Calculated properties

r²SCAN run on wurtzite beryllium oxide (P6_3mc), Re_Be (remark: the spin is unsure) finished: local moment on the Re atom (charge 0, in its PAW sphere) = 0.75 μB, local moment on the Re atom (charge -1, in its PAW sphere) = 1.44 μB, local moment on the Re atom (charge -3, in its PAW sphere) = 1.38 μB, local moment on the Re atom (charge -4, in its PAW sphere) = 0.70 μB